{"compound": "monoclinic Al₂Ge₂O₇", "space_group": "No. 12", "method": "SevenNet-l3i5 (machine-learned potential)", "bulk modulus B_0 [GPa]": 160}
{"compound": "Te2O3F2", "space_group": "P-1", "system": "+1% biaxial strain in the (001) plane", "method": "rev-vdW-DF2", "calculated band gap [eV]": 3.42}
{"compound": "trigonal ZrPd₂P₂", "space_group": "No. 164", "method": "HSE06 hybrid DFT", "formation energy per atom [eV atom⁻¹]": -0.96}
{"compound": "AlB2-type chromium diboride", "system": "biaxially strained by +0.75% in the (11-20) plane", "method": "HSE06 hybrid DFT", "remark": "without LO-TO splitting", "ω_max(Γ) [cm⁻¹]": 930}
{"compound": "PbSiP2", "space_group": "I-42d", "method": "SCAN+rVV10", "electronic density of states near the Fermi level (within about 0.2 eV) [states/eV per atom]": 0.016}
{"compound": "Zr5VC6", "space_group": "P-3m1", "method": "HSE06 hybrid DFT", "calculated band gap [eV]": 0.00}
{"compound": "monoclinic YSbS₃", "space_group": "No. 11", "method": "DFT (PBEsol)", "mean atomic volume [Å^3/atom]": 22.3}
{"compound": "monoclinic TiSn₃Te₈", "space_group": "No. 10", "method": "DFT-LDA", "electronic density of states near the Fermi level (within about 0.4 eV) [states/eV per atom]": 0.648}
{"compound": "monoclinic RbK₃Zn₂As₂H₂", "space_group": "No. 6", "system": "uniaxial [001] strain of -2.4%", "method": "r2SCAN meta-GGA", "unit cell dimension a [Å]": 7.010, "lattice parameter b [Å]": 4.185, "unit-cell edge length c [Å]": 9.394, "ρ [g/cc]": 3.096, "mean nearest-neighbour distance [Å]": 2.337, "shortest As–X distance (X in the first shell) [Å]": 2.414}
{"compound": "Lu2AlGaW2O12", "space_group": "P-3", "method": "PET-OMAD-S (machine-learned potential)", "remark": "without LO-TO splitting", "ω_max(Γ) [cm⁻¹]": 948}
{"compound": "cubic barium aluminum niobate", "space_group": "No. 225", "system": "uniaxial [111] strain of +2.4%", "method": "DFT (PBEsol)", "remark": "without LO-TO splitting", "ω_max(Γ) [cm⁻¹]": 744}
{"compound": "tetragonal CuBiOTe", "space_group": "No. 129", "method": "HSEsol+SOC", "calculated minimum direct band gap [eV]": 0.342}
{"compound": "Fr2NaBiH2F4", "space_group": "I4/mmm", "method": "PET-MAD-S 1.6 (machine-learned potential)", "formation energy per atom [eV atom⁻¹]": -1.87}
{"compound": "tetragonal Hf₃Nb₅Ru₄", "space_group": "No. 139", "system": "uniaxial [001] strain of -2%", "method": "r2SCAN meta-GGA", "lowest zone-center optical phonon frequency (negative if imaginary) [cm⁻¹]": 77.22}
{"compound": "tetragonal NaLiS", "space_group": "No. 131", "method": "PET-MAD-S 1.6 (machine-learned potential)", "Hill-averaged shear modulus G_H [GPa]": 15.57, "isotropic Young's modulus in the Voigt–Reuss–Hill (VRH) scheme [GPa]": 40.75, "elastic constant C11 [GPa]": 64.66, "elastic constant C12 [GPa]": 22.69, "elastic constant C13 [GPa]": 19.27, "elastic constant C33 [GPa]": 67.33}
{"compound": "cubic Fe₇Pd", "space_group": "No. 229", "method": "DFT (PBEsol)", "bulk modulus B_0 [GPa]": 187}
{"compound": "cubic InZn₂Sn", "space_group": "No. 225", "method": "DFT-LDA", "mean atomic volume [Å^3/atom]": 19.6}
{"compound": "trigonal Rh₃Zn₂Sb", "space_group": "No. 164", "system": "uniaxial [11-20] strain of +2%", "method": "HSE06 hybrid DFT", "calculated band gap [eV]": 0.00}
{"compound": "trigonal In₂Ga₂S₃Se", "space_group": "No. 156", "method": "DFT-LDA", "CBM effective mass [m₀]": 0.15}
{"compound": "trigonal Rh₄S₃OCl₄", "space_group": "No. 156", "method": "BEEF-vdW", "remark": "doubtful: it relaxed to a cell whose proportions differ from the given one's by over 8%", "hole effective mass (harmonic mean over directions) [m₀]": 2.537}
{"compound": "tetragonal Co₄Ni₃Pt₃Cu₂", "space_group": "No. 139", "method": "DFT-LDA", "net magnetic moment μ [μ_B/atom]": 0.81}
{"compound": "Rb2MnSnS4", "space_group": "I-42m", "method": "DFT (PBEsol)", "CBM effective mass [m₀]": 0.56}
{"compound": "BaSnS3", "space_group": "R-3c", "method": "r2SCAN+D3(BJ)-ATM", "CBM effective mass [m₀]": 1.44}
{"compound": "monoclinic PbSi₃C₃Sn", "space_group": "No. 6", "system": "biaxially strained by +1% in the (001) plane", "method": "DFT (PBEsol)", "lowest zone-center optical phonon frequency (negative if imaginary) [cm⁻¹]": 67.27}